CaSe3Sn2 (Immm, #71) was studied in PET-OMat-S+D3(BJ) (machine-learned potential), where its lowest optical phonon at the zone centre (negative if imaginary) equals 48.06 cm⁻¹.

P4V (C2/c, #15) (-1.6% isotropic strain within the (100) plane) was studied in HSE, where its lowest optical phonon at the zone centre (negative if imaginary) equals 118.0 cm⁻¹.

Within HSE, LiNaS4V2 (P-3m1, #164) (using the NaLiTa2S4 cell parameters) is found to have a lowest optical phonon at the zone centre (negative if imaginary) of 54.48 cm⁻¹.

Within GGA-PBEsol, Co2TiAl (P4/mmm) is found to have a lowest optical phonon at the zone centre (negative if imaginary) of 183.9 cm⁻¹.

Within PET-MAD-S 1.6 (machine-learned potential), beta-NNb2 (P-31m, #162) is found to have a lowest optical phonon at the zone centre (negative if imaginary) of 112.9 cm⁻¹.

Hg2MgS6Zn3 (P3m1, #156) (pressure: 0.5 GPa) was studied in GGA-PBEsol, where its lowest optical phonon at the zone centre (negative if imaginary) equals 20.69 cm⁻¹.

Co2LaZr (P4/mmm, #123) was studied in HSE12s, where its lowest optical phonon at the zone centre (negative if imaginary) equals 76.22 cm⁻¹.

C3IN (P21/m, #11) was studied in HSE06+D3, where its lowest optical phonon at the zone centre (negative if imaginary) equals 21.93 cm⁻¹.